gas-phase reaction AlHBr2 → AlHBr + Br by a collision-limit estimate on ωB97M(2)//PBE0-D3(BJ) (remark: not checked against measurements) → upper limit of log10 k∞ (k∞ in s⁻¹) at 200 °C -29.9, upper limit of log10 k∞ (k∞ in s⁻¹) at 300 °C -21.7, upper limit of log10 k∞ (k∞ in s⁻¹) at 400 °C -16.0
AlMeCl2 adsorbed on bare Ir(111), molecularly adsorbed at 0.98 per nm² by r2SCAN+rVV10 → adsorption-induced deformation energy of the surface 0.36 eV, distortion energy of the adsorbate, E_dist,ads 2.70 eV, interaction energy (E_int) of the distorted fragments, adsorbate and surface -5.39 eV, change in nonlocal dispersion energy on adsorption -0.59 eV